With DFT-r2SCAN, we obtain for C_i diffusion in TiSi2 in Cmcm (at the highest saddle for diffusion within the (010) plane, C next to 3 Si and 1 Ti) a shortest carbon-silicon distance of 1.83 angstrom, a shortest carbon-titanium distance of 1.97 angstrom, a distance from C to the nearest ideal Si lattice site of 1.70 angstrom and a C jump distance of 1.85 angstrom.

Calculations on surface-bound atomic oxygen on titanium (0001) (1.9 O atoms/nm², most stable site) with rev-vdW-DF2 (remark: this method missed its lab check on pure metals; magnetic, but relaxed without spin) yield a ΔE_O = E(O*) − E(*) − [E(H2O, gas) − E(H2, gas)] of -3.67 eV.

With PBEsol ΔSCF on r2SCAN+rVV10 geometries, we obtain for a C atom (in C7H9; bonded to H and 2 C; C-C 1.39 to 1.44 Å) of the adsorbed product of the step Ru(EtCp)2 → Ru(EtCp)* + EtCp* on Ir(111), with a quarter layer of O in fcc hollows (2×2) (coverage 0.98 per nm²) (remark: not checked against measurements; the product may have lower forms) a core-level C 1s binding-energy shift (relative to C bonded to H, 2 C and Ru in gaseous Ru(EtCp)2, the lower in binding energy of 2 such, after adding the adsorbate-free surface's work function) of -0.66 eV.

Calculations on B on Si's site next to Ga on Si's site in 4H-SiC in P63mc (4H polytype, charge -1, spin 1/2, on the hexagonal site of Si and the hexagonal site of Si, about C1 symmetry, nucleus: Si with 4 C at 1.88 to 1.90 Å, 1.89 Å from the atom with the most spin) with r2SCAN on HSE06 geometries (remark: the isotropic part lacks core polarization) yield an isotropic HFCC of ²⁹Si of 18.9 MHz and an axial spin-dipolar term b of the ²⁹Si A-tensor (A∥ = a_iso + 2b) of 0.34 MHz.